DFT results

formula  space group  system  theory  remark  result
extra Co atom in organosilicate glass (SiCOH) whose bridges are one-quarter CH2  -  charge -1 e, most stable site in each amorphous cell, cell-averaged  r2SCAN  the glass is a bond-switching model  Bader partial charge of cobalt 0.43 e; total magnetization 2 μ_B
iridium(IV) oxide  P4_2/mnm  substitutional cobalt on the iridium site  r2SCAN  -  partial charge on cobalt from Bader analysis 1.60 e; magnetic moment on the Co atom 2.76 μ_B; relaxation volume -2.0 Å3; minimum Co-O distance 1.96 angstrom
bare (0001)-oriented cobalt surface  -  surface Co atom (bonded to 9 Co, and to Cl of the adsorbate; 0.1 Å above the adsorbate-free surface's top heavy atom; one of 5 alike) beside the adsorbed product of the step AlCl3 → AlCl2* + Cl*, adsorption density 1.19 nm⁻²  r2SCAN on r2SCAN+rVV10 geometries  the product may have lower forms  net Bader charge of the cobalt atom in the ground state 0.10 e; final-state Bader charge of Co, including the core-hole charge -0.01 e; ground-state local spin moment of Co 1.89 μ_B; site-resolved Co spin moment after core-hole creation 0.52 μ_B